First-principles data

| formula | space group | system | method | result |
|---|---|---|---|---|
| Cu2 O2 Pb1 | C2/c, no. 15 | temperature: 900, bands: hse06, carriers: holes, doping: 19 | AMSET without the carriers' screening of phonons (r²SCAN's bands fitted to HSE06's, with spin-orbit coupling) | p-type carrier mobility at 900 K computed with AMSET 1 cm²/Vs; AMSET hole mobility along the second-best axis at 900 K 1 cm²/Vs; polar optical phonon (POP) fraction of intrinsic hole scattering at 900 K 94 %; polar optical phonon scattering rate of holes in the pure crystal at 900 K 801.5 per ps; AMSET carrier mobility at a p-type doping level of 10¹⁹ cm⁻³ and T = 900 K 1 cm²/Vs; hole conductivity σp from AMSET (10¹⁹ holes/cm³, 900 K) 1 S/cm |
| In4 P6 S18 | P21/c, no. 14 | - | AMSET without the carriers' screening of phonons (r²SCAN's bands fitted to HSE06's, with spin-orbit coupling) | p-type carrier mobility at 900 K computed with AMSET 1 cm²/Vs; (S²σ)_max for hole doping (AMSET, T = 900 K) 1.7 μW/(cm K²); thermoelectric power from AMSET for 10¹⁹ holes/cm³ at 900 K 490 μV/K; figure of merit zT at 900 K and optimal hole doping, using an assumed value of κl 0.15; AMSET hole mobility along the second-best axis at 900 K 1 cm²/Vs; polar optical phonon scattering rate of holes in the pure crystal at 900 K 604.1 per ps |
| Zn4(P2S6)3 | C2/m | - | AMSET without the carriers' screening of phonons (r²SCAN's bands fitted to HSE06's, with spin-orbit coupling) | p-type carrier mobility at 900 K computed with AMSET 1 cm²/Vs; (S²σ)_max for hole doping (AMSET, T = 900 K) 1.7 μW/(cm K²); thermoelectric power from AMSET for 10¹⁹ holes/cm³ at 900 K 493 μV/K; figure of merit zT at 900 K and optimal hole doping, using an assumed value of κl 0.15; AMSET hole mobility along the second-best axis at 900 K 1 cm²/Vs; polar optical phonon scattering rate of holes in the pure crystal at 900 K 423.9 per ps |
| Mg2 S2 Se1 Zn1 | Cmc21, no. 36 | - | AMSET without the carriers' screening of phonons (r²SCAN's bands fitted to HSE06's, with spin-orbit coupling) | p-type carrier mobility at 900 K computed with AMSET 1 cm²/Vs; (S²σ)_max for hole doping (AMSET, T = 900 K) 4.7 μW/(cm K²); thermoelectric power from AMSET for 10¹⁹ holes/cm³ at 900 K 545 μV/K; figure of merit zT at 900 K and optimal hole doping, using an assumed value of κl 0.35; AMSET hole mobility along the second-best axis at 900 K 1 cm²/Vs; polar optical phonon scattering rate of holes in the pure crystal at 900 K 469.9 per ps |
| Mg1 O4 Te1 | P2/c, no. 13 | temperature: 900, bands: hse06, carriers: holes, doping: 19 | AMSET (r²SCAN's bands fitted to HSE06's, with spin-orbit coupling) | p-type carrier mobility at 900 K computed with AMSET 0.0 cm²/Vs; AMSET hole mobility along the second-best axis at 900 K 0.0 cm²/Vs; polar optical phonon (POP) fraction of intrinsic hole scattering at 900 K 96 %; polar optical phonon scattering rate of holes in the pure crystal at 900 K 1098.1 per ps; AMSET carrier mobility at a p-type doping level of 10¹⁹ cm⁻³ and T = 900 K 0.0 cm²/Vs; hole conductivity σp from AMSET (10¹⁹ holes/cm³, 900 K) 1 S/cm |
| Bi3 In1 S6 | R3m, no. 160 | - | AMSET without the carriers' screening of phonons (r²SCAN's bands fitted to HSE06's, with spin-orbit coupling) | p-type carrier mobility at 900 K computed with AMSET 3 cm²/Vs; (S²σ)_max for hole doping (AMSET, T = 900 K) 4.5 μW/(cm K²); thermoelectric power from AMSET for 10¹⁹ holes/cm³ at 900 K 420 μV/K; figure of merit zT at 900 K and optimal hole doping, using an assumed value of κl 0.26; AMSET hole mobility along the second-best axis at 900 K 3 cm²/Vs; polar optical phonon scattering rate of holes in the pure crystal at 900 K 394.8 per ps |
| magnesium hydroxyfluoride (Mg(OH)F) | Pnma, no. 62 | - | AMSET without the carriers' screening of phonons (r²SCAN's bands fitted to HSE06's, with spin-orbit coupling) | p-type carrier mobility at 900 K computed with AMSET 1 cm²/Vs; (S²σ)_max for hole doping (AMSET, T = 900 K) 1.8 μW/(cm K²); thermoelectric power from AMSET for 10¹⁹ holes/cm³ at 900 K 549 μV/K; figure of merit zT at 900 K and optimal hole doping, using an assumed value of κl 0.15; AMSET hole mobility along the second-best axis at 900 K 0.0 cm²/Vs; polar optical phonon scattering rate of holes in the pure crystal at 900 K 1387.2 per ps |
| Lu1 O1 P1 Zn1 | R-3m, no. 166 | - | AMSET without the carriers' screening of phonons (r²SCAN's bands fitted to HSE06's, with spin-orbit coupling) | p-type carrier mobility at 900 K computed with AMSET 10 cm²/Vs; (S²σ)_max for hole doping (AMSET, T = 900 K) 12.6 μW/(cm K²); thermoelectric power from AMSET for 10¹⁹ holes/cm³ at 900 K 443 μV/K; figure of merit zT at 900 K and optimal hole doping, using an assumed value of κl 0.71; AMSET hole mobility along the second-best axis at 900 K 15 cm²/Vs; polar optical phonon scattering rate of holes in the pure crystal at 900 K 283.4 per ps |
| ordered Mg0.75Hg0.25Te | P-43m, no. 215 | - | AMSET without the carriers' screening of phonons (r²SCAN's bands fitted to HSE06's, with spin-orbit coupling) | p-type carrier mobility at 900 K computed with AMSET 6 cm²/Vs; (S²σ)_max for hole doping (AMSET, T = 900 K) 9.2 μW/(cm K²); thermoelectric power from AMSET for 10¹⁹ holes/cm³ at 900 K 479 μV/K; figure of merit zT at 900 K and optimal hole doping, using an assumed value of κl 0.59; AMSET hole mobility along the second-best axis at 900 K 6 cm²/Vs; polar optical phonon scattering rate of holes in the pure crystal at 900 K 341.4 per ps |
| In2O(PO4) | P-1 | - | AMSET without the carriers' screening of phonons (r²SCAN's bands fitted to HSE06's, with spin-orbit coupling) | p-type carrier mobility at 900 K computed with AMSET 0.0 cm²/Vs; (S²σ)_max for hole doping (AMSET, T = 900 K) 1.0 μW/(cm K²); thermoelectric power from AMSET for 10¹⁹ holes/cm³ at 900 K 592 μV/K; figure of merit zT at 900 K and optimal hole doping, using an assumed value of κl 0.09; AMSET hole mobility along the second-best axis at 900 K 0.0 cm²/Vs; polar optical phonon scattering rate of holes in the pure crystal at 900 K 1699.9 per ps |
| Sc4C3 | I-43d | - | AMSET without the carriers' screening of phonons (r²SCAN's bands fitted to HSE06's, with spin-orbit coupling) | p-type carrier mobility at 900 K computed with AMSET 81 cm²/Vs; (S²σ)_max for hole doping (AMSET, T = 900 K) 32.0 μW/(cm K²); thermoelectric power from AMSET for 10¹⁹ holes/cm³ at 900 K 342 μV/K; figure of merit zT at 900 K and optimal hole doping, using an assumed value of κl 1.30; AMSET hole mobility along the second-best axis at 900 K 81 cm²/Vs; polar optical phonon scattering rate of holes in the pure crystal at 900 K 84.2 per ps |
| Mg3 S2 Se1 | C2/c, no. 15 | temperature: 900, bands: hse06, carriers: holes, doping: 19 | AMSET without the carriers' screening of phonons (r²SCAN's bands fitted to HSE06's, with spin-orbit coupling) | p-type carrier mobility at 900 K computed with AMSET 2 cm²/Vs; AMSET hole mobility along the second-best axis at 900 K 2 cm²/Vs; polar optical phonon (POP) fraction of intrinsic hole scattering at 900 K 96 %; polar optical phonon scattering rate of holes in the pure crystal at 900 K 663.1 per ps; AMSET carrier mobility at a p-type doping level of 10¹⁹ cm⁻³ and T = 900 K 2 cm²/Vs; hole conductivity σp from AMSET (10¹⁹ holes/cm³, 900 K) 3 S/cm |
| B1 Ca3 O3 P1 | P63/mmc, no. 194 | - | AMSET without the carriers' screening of phonons (r²SCAN's bands fitted to HSE06's, with spin-orbit coupling) | p-type carrier mobility at 900 K computed with AMSET 1 cm²/Vs; (S²σ)_max for hole doping (AMSET, T = 900 K) 5.8 μW/(cm K²); thermoelectric power from AMSET for 10¹⁹ holes/cm³ at 900 K 648 μV/K; figure of merit zT at 900 K and optimal hole doping, using an assumed value of κl 0.47; AMSET hole mobility along the second-best axis at 900 K 0.0 cm²/Vs; polar optical phonon scattering rate of holes in the pure crystal at 900 K 974.9 per ps |
| O3 Si1 Sn1 | R-3, no. 148 | - | AMSET without the carriers' screening of phonons (r²SCAN's bands fitted to HSE06's, with spin-orbit coupling) | p-type carrier mobility at 900 K computed with AMSET 14 cm²/Vs; (S²σ)_max for hole doping (AMSET, T = 900 K) 2.8 μW/(cm K²); thermoelectric power from AMSET for 10¹⁹ holes/cm³ at 900 K 295 μV/K; figure of merit zT at 900 K and optimal hole doping, using an assumed value of κl 0.21; AMSET hole mobility along the second-best axis at 900 K 15 cm²/Vs; polar optical phonon scattering rate of holes in the pure crystal at 900 K 268.9 per ps |
| Cd2 Mg1 Te3 | Cc, no. 9 | - | AMSET without the carriers' screening of phonons (r²SCAN's bands fitted to HSE06's, with spin-orbit coupling) | p-type carrier mobility at 900 K computed with AMSET 10 cm²/Vs; (S²σ)_max for hole doping (AMSET, T = 900 K) 11.2 μW/(cm K²); thermoelectric power from AMSET for 10¹⁹ holes/cm³ at 900 K 451 μV/K; figure of merit zT at 900 K and optimal hole doping, using an assumed value of κl 0.70; AMSET hole mobility along the second-best axis at 900 K 10 cm²/Vs; polar optical phonon scattering rate of holes in the pure crystal at 900 K 222.9 per ps |
| Na2GeP2 | Ibam | - | AMSET without the carriers' screening of phonons (r²SCAN's bands fitted to HSE06's, with spin-orbit coupling) | p-type carrier mobility at 900 K computed with AMSET 1 cm²/Vs; (S²σ)_max for hole doping (AMSET, T = 900 K) 3.8 μW/(cm K²); thermoelectric power from AMSET for 10¹⁹ holes/cm³ at 900 K 542 μV/K; figure of merit zT at 900 K and optimal hole doping, using an assumed value of κl 0.30; AMSET hole mobility along the second-best axis at 900 K 1 cm²/Vs; polar optical phonon scattering rate of holes in the pure crystal at 900 K 768.2 per ps |
| As1 B1 O3 Sr3 | P63/mmc, no. 194 | - | AMSET without the carriers' screening of phonons (r²SCAN's bands fitted to HSE06's, with spin-orbit coupling) | p-type carrier mobility at 900 K computed with AMSET 1 cm²/Vs; (S²σ)_max for hole doping (AMSET, T = 900 K) 3.2 μW/(cm K²); thermoelectric power from AMSET for 10¹⁹ holes/cm³ at 900 K 557 μV/K; figure of merit zT at 900 K and optimal hole doping, using an assumed value of κl 0.27; AMSET hole mobility along the second-best axis at 900 K 0.0 cm²/Vs; polar optical phonon scattering rate of holes in the pure crystal at 900 K 980.7 per ps |
| Bi3 Ga1 S6 | Cmc21, no. 36 | - | AMSET without the carriers' screening of phonons (r²SCAN's bands fitted to HSE06's, with spin-orbit coupling) | p-type carrier mobility at 900 K computed with AMSET 1 cm²/Vs; (S²σ)_max for hole doping (AMSET, T = 900 K) 5.1 μW/(cm K²); thermoelectric power from AMSET for 10¹⁹ holes/cm³ at 900 K 591 μV/K; figure of merit zT at 900 K and optimal hole doping, using an assumed value of κl 0.41; AMSET hole mobility along the second-best axis at 900 K 1 cm²/Vs; polar optical phonon scattering rate of holes in the pure crystal at 900 K 713.4 per ps |
| Al1 P1 Se1 Zn1 | Pca21, no. 29 | temperature: 900, bands: hse06, carriers: holes, doping: 19 | AMSET without the carriers' screening of phonons (r²SCAN's bands fitted to HSE06's, with spin-orbit coupling) | p-type carrier mobility at 900 K computed with AMSET 8 cm²/Vs; AMSET hole mobility along the second-best axis at 900 K 8 cm²/Vs; polar optical phonon (POP) fraction of intrinsic hole scattering at 900 K 94 %; polar optical phonon scattering rate of holes in the pure crystal at 900 K 201.1 per ps; AMSET carrier mobility at a p-type doping level of 10¹⁹ cm⁻³ and T = 900 K 7 cm²/Vs; hole conductivity σp from AMSET (10¹⁹ holes/cm³, 900 K) 11 S/cm |
| La2S3 | Pnma | - | AMSET without the carriers' screening of phonons (r²SCAN's bands fitted to HSE06's, with spin-orbit coupling) | p-type carrier mobility at 900 K computed with AMSET 2 cm²/Vs; (S²σ)_max for hole doping (AMSET, T = 900 K) 4.3 μW/(cm K²); thermoelectric power from AMSET for 10¹⁹ holes/cm³ at 900 K 523 μV/K; figure of merit zT at 900 K and optimal hole doping, using an assumed value of κl 0.32; AMSET hole mobility along the second-best axis at 900 K 2 cm²/Vs; polar optical phonon scattering rate of holes in the pure crystal at 900 K 662.0 per ps |
| As1 Ca1 Rb1 | P63/mmc, no. 194 | temperature: 900, bands: hse06, carriers: holes, doping: 19 | AMSET without the carriers' screening of phonons (r²SCAN's bands fitted to HSE06's, with spin-orbit coupling) | p-type carrier mobility at 900 K computed with AMSET 18 cm²/Vs; AMSET hole mobility along the second-best axis at 900 K 10 cm²/Vs; polar optical phonon (POP) fraction of intrinsic hole scattering at 900 K 99 %; polar optical phonon scattering rate of holes in the pure crystal at 900 K 336.9 per ps; AMSET carrier mobility at a p-type doping level of 10¹⁹ cm⁻³ and T = 900 K 17 cm²/Vs; hole conductivity σp from AMSET (10¹⁹ holes/cm³, 900 K) 27 S/cm |
| orthorhombic MgGeN2 | Pna21 | - | AMSET without the carriers' screening of phonons (r²SCAN's bands fitted to HSE06's, with spin-orbit coupling) | p-type carrier mobility at 900 K computed with AMSET 2 cm²/Vs; (S²σ)_max for hole doping (AMSET, T = 900 K) 4.0 μW/(cm K²); thermoelectric power from AMSET for 10¹⁹ holes/cm³ at 900 K 518 μV/K; figure of merit zT at 900 K and optimal hole doping, using an assumed value of κl 0.31; AMSET hole mobility along the second-best axis at 900 K 1 cm²/Vs; polar optical phonon scattering rate of holes in the pure crystal at 900 K 341.7 per ps |